First-principles data

At the SCAN+rVV10 level, SrCaNI (R-3m) shows an energy of formation of -1.46 eV per atom.
At the RPA@r2SCAN level, W2Si (I4/mcm) shows an energy of formation of -0.09 eV per atom.
At the DFT-LDA level, WZrTe4 (R3m) (remark: doubtful: it includes the strain energy of another functional's geometry) shows an energy of formation of -0.34 eV per atom.
At the RPA@r2SCAN level, NiAs-type NbS (P6_3/mmc) shows an energy of formation of -1.16 eV per atom.
At the r2SCAN meta-GGA level, RbK2I3 (P-3m1) shows an energy of formation of -1.83 eV per atom.
According to r2SCAN meta-GGA, Sc3GaP4 (Pm) has an energy of formation of -1.08 eV per atom.
According to PBEsol+D3(BJ), Cu5Ge (Cmmm) (remark: doubtful: it includes the strain energy of another functional's geometry) has an energy of formation of -0.02 eV per atom.
According to r2SCAN meta-GGA, HfZrTi2N2 (Pm) has an energy of formation of -1.37 eV per atom.
According to RPA@r2SCAN, Ti2Pt2GeSi (R3m) has an energy of formation of -0.89 eV per atom.
At the r2SCAN meta-GGA level, SrPbS2 (P4/mmm) (remark: doubtful: it includes the strain energy of another functional's geometry) shows an energy of formation of -1.59 eV per atom.
According to DFT (PBEsol), ZrTi2B6 (R-3m) has an energy of formation of -1.07 eV per atom.
According to vdW-DF3-opt2, Sc3As2 (R-3m) has an energy of formation of -1.02 eV per atom.